Calculated properties

crystal; case; method; remark; result
Si-doped antipolar orthorhombic Pbca ZrO2 with 3.12% of the cation sites occupied by Si; no applied stress, one SQS realization with cell contents Zr31SiO64; r2SCAN; not checked against measurements; "pseudocubic short-axis length 5.034 Å; intermediate pseudocubic lattice parameter 5.097 Å; longest pseudocubic axis 5.251 Å"
otherwise clean (10-10)-oriented Al0.25Ga0.75N surface; reaction H* + H* → H2(g) (recombinative desorption) at two bonded surface atoms (Ga-H and N-H), in-plane supercell area 1.29 nm²; r²SCAN+rVV10; "this method missed its lab check on barriers; one random arrangement of the alloy"; "activation energy barrier (E_a) 2.49 eV; activation energy of the reverse reaction starting from the adsorbed products 0.69 eV"
dangling bond on an N atom bonded to two Si and one Ga, near Si3N4/polar-Al0.25Ga0.75N interfaces; 1.4 Å into the amorphous Si3N4 from interface 1, the metal face, (0001), of Al0.25Ga0.75N against Si3N4; HSE06; one site in one model; "net spin magnetic moment in charge state -1 0.00 Bohr magnetons; shortest bond distance from the N atom, to a neighbouring Si, charge state -1 1.717 Å; IAO-based partial atomic charge on N at total charge -1 -1.02 e"
reaction H2O + SiH2(OSiH3)2 → SiH2(OH)(OSiH3) + SiH3(OH) in aqueous solution; pure water as a continuum only, non-dissociated solutes at 1 mol/L; PBE0-D3(BJ)/SMD//B3LYP-D4; checked against only a few measurements; change in Gibbs energy on reaction at 25 °C 4.7 kJ/mol
amorphous HfO2 with 6.7 OH per 100 Å² of surface; reaction O-H* + Ru(C6H6)(chd) → O-Ru(chd)(C6H6·H)* (Ru(C6H6)(chd) = (benzene)(1,3-cyclohexadiene)ruthenium), in-plane cell area 1.19 nm²; rev-vdW-DF2//r²SCAN+rVV10; "r2SCAN+rVV10 missed its lab check on barriers; a lower path may exist; one patch of a glass that a learned potential made"; "activation energy E_a referenced to the adsorbed state 1.82 eV; ΔE_TS (vs. separated reactants) 0.80 eV"
a free-standing (111) film of 5 cation layers cut from cubic (Fm-3m) ZrO2; at -1.5% biaxial strain, bare, held to its symmetry; r²SCAN+rVV10; "not checked against measurements; keeps its phase only while its symmetry is held"; "average Bader charge on the cations of cation plane 1, counting inwards from the surface (mean of the two sides) 2.69 e; average Bader charge on the cations of cation plane 2, counting inwards from the surface (mean of the two sides) 2.71 e; average Bader charge on the cations of cation plane 3, counting inwards from the surface (mean of the two sides) 2.72 e"
surface reaction SiF3N(CH3)2_ads → N(CH3)2_ads + SiF3_ads on CoSi2(111), Si termination; -; harmonic transition-state theory on RPBE//rev-vdW-DF2; only an estimate, as no saddle converged; "log10 k_b (s⁻¹ per site, unit coverages) at 300 °C -4.3; log10 of the fraction of gas-phase collisions with the surface that lead to reaction at 300 °C -22.5"
the reaction HF* → F* + H* on Al-terminated Al3Ti(110); -; harmonic transition-state theory on RPBE//rev-vdW-DF2; -; "log10(k_1/s⁻¹), forward step, T = 200 °C 9.2; log10(k_1/s⁻¹), forward step, T = 300 °C 9.5; log10(k_1/s⁻¹), forward step, T = 400 °C 9.7; log10 k_b (s⁻¹ per site, unit coverages) at 300 °C 1.6; log10 of the fraction of gas-phase collisions with the surface that lead to reaction at 300 °C -2.8"
amorphous 1:2:1 indium-gallium-zinc oxide; "O atom (bonded to 2 Ga and 1 Zn; 3.51 Å from the defect) at interstitial H (charge -1; as H on metal; nearest metals Ga at 1.6 Å, Zn at 2.1 Å, Ga at 2.7 Å, Ga at 3.1 Å and Ga at 3.2 Å)"; LAK on r²SCAN geometries; "such values missed their lab check; a learned potential made the glass; usually not the lowest form at this charge; includes a lasting rearrangement of the glass"; ¹⁷O quadrupolar coupling constant C_Q 5.43 MHz
step in which adsorbed MoOCl3 and adsorbed Si react to give adsorbed MoOCl2 and adsorbed SiCl on Mo(110); -; r²SCAN+rVV10//rev-vdW-DF2; this method puts whole depositions too far uphill; reaction energy at infinite separation of the adsorbed species 0.61 eV
wurtzite gallium(III) nitride; ruthenium on the gallium site (Ru_Ga), global-minimum configuration found for each charge state; DD-r²SCAN; not checked against measurements; "E(+/0) - E_VBM 2.61 eV; pressure coefficient of the (+1/0) transition level relative to the valence band maximum 5 meV/GPa; pressure coefficient of E_C − ε(+1/0) 33 meV/GPa"
TiN(111), with a full layer of O in the places of the next N, and H on one O in three; "surface O atom (bonded to 3 Ti, and to In of the adsorbate; level with the adsorbate-free surface's top heavy atom) beside intact adsorbed InMe3, coverage 1.08 per nm²"; r²SCAN+rVV10; an idealized termination; "shortest O-Ti bond distance 2.02 Å; longest O-Ti bond distance 2.03 Å; length of the O-In bond to the adsorbed species 2.34 Å"